crystal; system; method; remark; result
amorphous-phase TiSi₂O₆; reaction Si-O + H2O → Si-OH + H-O of one molecule with one Si-O bond, at one 1.61 Å bond picked as typical, with the attacked Si bonded to 4 O, and the leaving O to 1 Si and 1 Ti at an angle of 139° to the bond; PBE0-D3(BJ) on r²SCAN+rVV10 geometries; "the same calculation in r2SCAN+rVV10 missed its lab check on reaction energies; a learned potential made the glass; other bonds change too; the search is unsure in glasses with a metal; the attacked bond doesn't fully break; counted from a lower form of the glass"; reaction energy relative to the gas-phase molecule and the pristine glass (negative = exothermic) 0.26 eV
the reaction SiCl3I* → SiCl3* + I* on Si/Ti-terminated C54-TiSi2(131) (axes a < b < c); -; optB88-vdW//rev-vdW-DF2; "not checked against measurements; an adsorbate has partly split"; reaction energy with each species adsorbed separately -1.23 eV
amorphous-phase MgSiO₃; reaction Si-O + HCl → Si-Cl + H-O of one molecule with one Si-O bond, at one 1.57 Å bond picked for a low transition state, with the attacked Si bonded to 4 O, and the leaving O to 1 Si and 1 Mg at an angle of 117° to the bond; r²SCAN on r²SCAN+rVV10 geometries; "the same calculation in r2SCAN+rVV10 missed its lab check on reaction energies; a learned potential made the glass; other bonds change too; the search is unsure in glasses with a metal; the molecule splits at another bond first; the attacked bond doesn't fully break"; reaction energy relative to the gas-phase molecule and the pristine glass (negative = exothermic) 1.47 eV
otherwise adsorbate-free Ge(111)-2×2 with adatoms; reaction Br* + H* → HBr(g) (recombinative desorption) at an adatom and the nearest rest atom (Ge-Br and Sn-H), 1.66 nm² cell; RPBE//r²SCAN+rVV10; not checked against measurements; "reaction energy with products at infinite separation 0.72 eV; energy of reaction to the adsorbed products (desorption not included) 0.71 eV; energy of desorption of the gaseous product 0.01 eV"
elementary step SiClCH₃* → CH₃* + SiCl* over Mo/Si-terminated MoSi₂(110) (tetragonal phase); -; r²SCAN+rVV10//rev-vdW-DF2; not checked against measurements; reaction energy with each species adsorbed separately 0.58 eV
amorphous-phase SrTiO₃; reaction Sr-O + HF → Sr-F + H-O of one molecule with one Sr-O bond, at one 2.66 Å bond picked as typical, with the attacked Sr bonded to 6 O, and the leaving O to 1 Ti and 3 Sr at angles of 96°, 98° and 107° to the bond; r²SCAN+rVV10; "this method missed its lab check on reaction energies; a learned potential made the glass; other bonds change too; the search is unsure in glasses with a metal; the molecule falls apart with no barrier"; reaction energy relative to the gas-phase molecule and the pristine glass (negative = exothermic) -1.08 eV
reaction Zr(CH3O)(MeCp)2(CH3)* → Zr(CH3O)(MeCp)2* + CH3* on Si-terminated ZrSi2(021) (axes c < a < b); -; RPBE//rev-vdW-DF2; this method puts whole depositions too far uphill; reaction energy with each species adsorbed separately -0.54 eV
(100) surface of Si₀.₅Ge₀.₅ in the 2×1 reconstruction with one Cl at each end of every dimer; "etch step (*Si)GeCl3 → *SiCl + GeCl2(g) (GeCl2 leaving; once the site has reacted with 2 HCl), at the Ge that starts bonded to Cl at 2.15, Cl at 2.15, Cl at 2.15 and Si at 2.43 Å, whose 2.15 Å bond breaks, whose 2.43 Å bond breaks, 1.22 nm² cell"; HSE06-D3(BJ)//r²SCAN+rVV10 with a ωB97M-V cluster correction; "r2SCAN+rVV10 missed its lab check on desorption; includes the strain of a crowded layer; may include the relief of strain in an etched pit; one random arrangement of the alloy"; "reaction energy ΔE with the products at infinite separation 0.15 eV; desorption energy E_des of the volatile product 0.46 eV"
the reaction RhO(CH2CHCH2)* → Rh(CH2CHCH2)* + O* on Rh(100); -; r²SCAN+rVV10//rev-vdW-DF2; this method puts whole depositions too far uphill; reaction energy with each species adsorbed separately 0.00 eV
surface reaction CH₃OH* → CH₂OH* + H* over η2-CuAl(001) (Al/Cu termination, b < c < a setting); -; rev-vdW-DF2; not checked against measurements; reaction energy with each species adsorbed separately -0.06 eV
Pt(CH₃)₂(CO)* fragmentation step giving Pt(CH₃)(CO)* + CH₃* on an Pt(111) slab; -; optB88-vdW//rev-vdW-DF2; this method puts whole depositions too far uphill; reaction energy with each species adsorbed separately -0.26 eV
reaction Al(C2H5)2(hfac)* → Al(C2H5)(hfac)* + C2H5* on Al/Cu-terminated θ-CuAl2(101); hfac: hexafluoroacetylacetonate; optB88-vdW//rev-vdW-DF2; this method puts whole depositions too far uphill; reaction energy with each species adsorbed separately -0.40 eV
Ge(001)-(2×1) with all other surface sites capped by H; "reaction PH2* + H* → PH* + H2(g) (elimination from an adsorbed fragment; the group's H leaves with the other site's H) at neighbouring atoms of two dimers in one row (Ge-PH2 and Ge-H), 2.56 nm² cell"; r²SCAN+rVV10; not checked against measurements; E_rxn to the isolated products, best site sampled 1.35 eV
elementary step CH₃N(CH₃)CH₂CH₂NCH₃* + * → CH₃N(CH₃)CH₂CHNCH₃* + H* on NiAl(100) with Al termination; -; r²SCAN+rVV10//rev-vdW-DF2; not checked against measurements; reaction energy with each species adsorbed separately -0.72 eV
reaction Sc(CH3C(O)CHC(CH2)O)(acac)* → Sc(acac)* + CH3C(O)CHC(CH2)O* on Sc/Si-terminated ScSi(010) (axes c < a < b); acac: acetylacetonate; r²SCAN+rVV10//rev-vdW-DF2; this method puts whole depositions too far uphill; reaction energy with each species adsorbed separately 1.78 eV
amorphous GeSe2; reaction Ge-Se + H2S → Ge-SH + H-Se of one molecule with one Ge-Se bond, at one 2.39 Å bond picked as typical, with the attacked Ge bonded to 4 Se, and the leaving Se to 1 Se and 1 Ge at an angle of 102° to the bond; rev-vdW-DF2 on r²SCAN+rVV10 geometries; "the same calculation in r2SCAN+rVV10 missed its lab check on reaction energies; a learned potential made the glass; includes a lasting rearrangement of the glass"; reaction energy relative to the gas-phase molecule and the pristine glass (negative = exothermic) 0.46 eV
the reaction AlH(CH3)2* → Al(CH3)2* + H* on Al-terminated Ni2Al3(10-11); -; rev-vdW-DF2; this method puts whole depositions too far uphill; reaction energy with each species adsorbed separately 0.05 eV
the reaction CH3CH2I* → C2H5* + I* on Mo(110) precovered with 2.3 (Cp) per nm²; 1.75 nm² cell; r²SCAN+rVV10//rev-vdW-DF2; not checked against measurements; reaction energy with each species adsorbed separately -2.38 eV
reaction SiH3Cl* → SiH2Cl* + H* on Si-terminated MnP-type RhSi(011) (axes b < a < c) precovered with 4.4 PF3 per nm²; 1.58 nm² cell; r²SCAN+rVV10//rev-vdW-DF2; "not checked against measurements; an adsorbed state may be short-lived"; reaction energy with each species adsorbed separately -0.80 eV
elementary step Si₃H₈* → SiH₃SiH₂* + SiH₃* on Ti₅Si₃(0001) with mixed Si/Ti termination; -; RPBE//rev-vdW-DF2; "not checked against measurements; the program warned about an electronic state"; reaction energy with each species adsorbed separately -1.73 eV
the reaction OCHCH2CO* → OCCH2CO* + H* on Ir(100); -; optB88-vdW//rev-vdW-DF2; not checked against measurements; reaction energy with each species adsorbed separately -0.49 eV
Si(100)-(2×1), with one H on each dimer atom; etch step (*Si)2(*SiH)Si(OH) + OH(g) → Si-O-Si, with the radical bridging the two atoms whose bond has parted (OH• breaking the Si-Si back bond), 1.18 nm² cell; rev-vdW-DF2//r²SCAN+rVV10; not checked against measurements; ΔE_rxn (separated reactants → product) -2.50 eV
formation of MoP(PF₃)₃* and PF₃* from MoP(PF₃)₄* on the Mo/N-terminated (001) facet of β-phase Mo₂N; -; rev-vdW-DF2; "this method puts whole depositions too far uphill; a pose with a barely broken bond is lower"; reaction energy with each species adsorbed separately -1.20 eV
amorphous-phase Ga₂O₃; reaction Ga-O + H2 → Ga-H + H-O of one molecule with one Ga-O bond, at one 1.92 Å bond picked as typical, with the attacked Ga bonded to 5 O, and the leaving O to 3 Ga at angles of 113° and 115° to the bond; r²SCAN on r²SCAN+rVV10 geometries; "the same calculation in r2SCAN+rVV10 missed its lab check on reaction energies; a learned potential made the glass; other bonds change too; the search is unsure in glasses with a metal; reducing the cations instead may be far more favourable"; reaction energy relative to the gas-phase molecule and the pristine glass (negative = exothermic) 1.13 eV
reaction Al(N(CH3)2)* → Al* + N(CH3)2* on Al/Rh-terminated RhAl(110) precovered with 15.8 Al per nm²; 1.01 nm² cell; optB88-vdW//rev-vdW-DF2; "this method puts whole depositions too far uphill; the surface itself rearranges"; reaction energy with each species adsorbed separately 0.30 eV
reaction Ni(iPr-dad)2* → Ni(CH3CH(CH3)NCHCHNC(CH3)CH3)(iPr-dad)* + H* on Ni/Si-terminated NiSi(010) (axes b < a < c); iPr-dad: 1,4-diisopropyl-1,4-diazabutadiene; rev-vdW-DF2; this method puts whole depositions too far uphill; reaction energy with each species adsorbed separately -0.85 eV
amorphous Si3N4 with 4.3 NH2 and 4.3 NH per nm²; "etch step (*N)2SiF2 + HF(g) + H2O(g) → (*N)SiF3 + *NH + H2O(g) (HF breaking the Si-N back bond, with H2O as the proton's relay; once the site has reacted with 1 HF), at the Si that starts bonded to F at 1.59, F at 1.60, N at 1.71 and N at 1.73 Å, whose 1.71 Å bond breaks, 1.16 nm² cell"; RPBE//r²SCAN+rVV10; "not checked against measurements; one patch of a glass that a learned potential made; one site of one small amorphous model; the surface is metastable, as it has a lower form"; energy of reaction for the most favourable site examined, with reactants and products at infinite separation -1.25 eV
a-SiOₓ (x = 1.75, Si₄₀O₇₀ model); reaction Si-O + H2 → Si-H + H-O of one molecule with one Si-O bond, at one 1.65 Å bond picked for a low transition state, with the attacked Si bonded to 3 O and 1 Si, and the leaving O to 2 Si at an angle of 135° to the bond; r²SCAN+rVV10; "this method missed its lab check on reaction energies; the glass is a bond-switching model"; reaction energy relative to the gas-phase molecule and the pristine glass (negative = exothermic) 0.61 eV
reaction SiH2I2* → SiHI2* + H* on Si-terminated IrSi(011) (axes b < a < c) precovered with 4.4 PF3 per nm²; 1.57 nm² cell; r²SCAN+rVV10//rev-vdW-DF2; "not checked against measurements; an adsorbed state may be short-lived"; reaction energy with each species adsorbed separately -0.20 eV
borosilicate glass with an atomic ratio B:Si = 4:15 (modeled as Si₃₀B₈O₇₂); reaction B-O + HCl → B-Cl + H-O of one molecule with one B-O bond, lowest found in a search over such bonds; PBE0-D3(BJ) on r²SCAN+rVV10 geometries; "the same calculation in r2SCAN+rVV10 missed its lab check on reaction energies; the glass is a bond-switching model"; reaction energy relative to the gas-phase molecule and the pristine glass (negative = exothermic) -0.43 eV
HCOOH* → CHOH* + O* on EtCp-precovered Ru(101̄5) (1.8 EtCp/nm²); 1.69 nm² cell; r²SCAN+rVV10//rev-vdW-DF2; "not checked against measurements; an adsorbed state may be short-lived"; reaction energy with each species adsorbed separately -0.85 eV
OSG network (SiCOH) of composition Si₃₀C₁₀O₅₅H₃₀ with a third as many CH3 groups as silicon atoms; reaction Si-CH3 + HBr → Si-Br + CH4 of one molecule with one Si-CH3 bond, lowest found in a search over such bonds; r²SCAN+rVV10; "this method missed its lab check on reaction energies; the glass is a bond-switching model"; final-state energy relative to the free reactant molecule and pristine glass (by-product in the gas phase, negative if exoergic) -1.01 eV